First-principles data

At the a collision-limit estimate on ωB97M-V//PBE0-D3(BJ) level, the gas-phase reaction [Ca(OH)2]2 → 2 Ca(OH)2 (remark: not checked against measurements) shows a log10 of an upper bound on the high-pressure rate constant in s⁻¹ (200 °C) of -10.6, a log10 of an upper bound on the high-pressure rate constant in s⁻¹ (300 °C) of -5.8 and a log10 of an upper bound on the high-pressure rate constant in s⁻¹ (400 °C) of -2.4.
According to a collision-limit estimate on CCSD(T)//PBE0-D3(BJ), the gas-phase reaction Hf(NMe2)3(OSiH3) → Hf(NMe2)3 + OSiH3 (remark: not checked against measurements) has a log10 of an upper bound on the high-pressure rate constant in s⁻¹ (200 °C) of -47.5, a log10 of an upper bound on the high-pressure rate constant in s⁻¹ (300 °C) of -35.9 and a log10 of an upper bound on the high-pressure rate constant in s⁻¹ (400 °C) of -27.7.
According to a collision-limit estimate on ωB97M-V//PBE0-D3(BJ), the gas-phase reaction V(OH)4 → V(OH)3 + OH (remark: not checked against measurements) has a log10 of an upper bound on the high-pressure rate constant in s⁻¹ (200 °C) of -21.4, a log10 of an upper bound on the high-pressure rate constant in s⁻¹ (300 °C) of -14.3 and a log10 of an upper bound on the high-pressure rate constant in s⁻¹ (400 °C) of -9.4.
According to a collision-limit estimate on r2SCAN-D4//PBE0-D3(BJ), the gas-phase reaction FeF2 → FeF + F (remark: not checked against measurements; a ground state's spin is unsure) has a log10 of an upper bound on the high-pressure rate constant in s⁻¹ (200 °C) of -44.8, a log10 of an upper bound on the high-pressure rate constant in s⁻¹ (300 °C) of -34.0 and a log10 of an upper bound on the high-pressure rate constant in s⁻¹ (400 °C) of -26.5.